DFT results

Compound  Space group  Functional  ⟨d⟩ from the Se site to its 2 NNs [angstrom]
monoclinic C5H8NO3PSe  No. 14  HSE06+D3  2.179
monoclinic C26H16Se2  No. 13  r²SCAN+D3(BJ)  1.883